compound & case & functional & total spin population on the Ge atoms [electrons] & total spin population on the Mn atoms [electrons] \\
\hline
Ge & Mn$_{\mathrm{Ge}}$, at the measured lattice, charge -2, spin 5/2, about Td symmetry & HSE & 0.37 & 4.63 \\